Simulation summary

Compound & Case & Method & Remark & Result \\
\hline
Pca2_1 ZrO2 (011) slab in vacuum (7 cation layers) & bulk polarization along c, pristine surfaces & r2SCAN+rVV10 & not checked against measurements; it may have no barrier to the lower form; only metastable & average Bader charge on the cations of cation plane 1, counting from the surface with positive polarization charge 2.60 e; average Bader charge on the cations of cation plane 2, counting from the surface with positive polarization charge 2.67 e; average Bader charge on the cations of cation plane 3, counting from the surface with positive polarization charge 2.67 e; average Bader charge on the cations of cation plane 4, counting from the surface with positive polarization charge 2.68 e; average Bader charge on the cations of cation plane 5, counting from the surface with positive polarization charge 2.68 e; average Bader charge on the cations of cation plane 6, counting from the surface with positive polarization charge 2.66 e \\
unsupported 8-cation-layer HfO2 (112) slab cleaved from the tetragonal P42/nmc phase & Miller indices referred to a 3.6 × 3.6 × 5.2 Å cell, 1 HCl adsorbed per 36 Å² surface cell on each side & r2SCAN+rVV10 & not checked against measurements; it may have no barrier to the lower form; only metastable & average Bader charge per cation in cation layer 1 from each surface, both sides averaged 2.61 e; average Bader charge per cation in cation layer 2 from each surface, both sides averaged 2.64 e; average Bader charge per cation in cation layer 3 from each surface, both sides averaged 2.68 e; average Bader charge per cation in cation layer 4 from each surface, both sides averaged 2.67 e \\
unsupported 5-cation-layer Hf0.5Zr0.5O2 (110) slab cleaved from the tetragonal P42/nmc phase & Miller indices referred to a 3.6 × 3.6 × 5.2 Å cell, alternating Hf and Zr planes, clean surface & r2SCAN+rVV10 & not checked against measurements; the film left that phase as it relaxed, and what it became depends on the search & mean Bader charge of the cations in cation layer 1 from the higher-vacuum-level face 2.59 e; mean Bader charge of the cations in cation layer 2 from the higher-vacuum-level face 2.66 e; mean Bader charge of the cations in cation layer 3 from the higher-vacuum-level face 2.66 e; mean Bader charge of the cations in cation layer 4 from the higher-vacuum-level face 2.66 e; mean Bader charge of the cations in cation layer 5 from the higher-vacuum-level face 2.60 e \\
a free-standing (001) film of 6 cation layers cut from anatase (I41/amd) TiO2 & 2×2 cell, with 1 × (O replaced by 2 Cl) on each face per 57 Å² cell & r2SCAN+rVV10 & not checked against measurements & average Bader charge per cation in cation layer 1 from each surface, both sides averaged 2.27 e; average Bader charge per cation in cation layer 2 from each surface, both sides averaged 2.36 e; average Bader charge per cation in cation layer 3 from each surface, both sides averaged 2.36 e \\
a free-standing (110) film of 6 cation layers cut from α-PbO2-type (Pbcn) SnO2 & indexed on a 4.7 × 5.7 × 5.2 Å cell, bare & r2SCAN+rVV10 & not checked against measurements & average Bader charge per cation in cation layer 1 from each surface, both sides averaged 2.52 e; average Bader charge per cation in cation layer 2 from each surface, both sides averaged 2.60 e; average Bader charge per cation in cation layer 3 from each surface, both sides averaged 2.60 e \\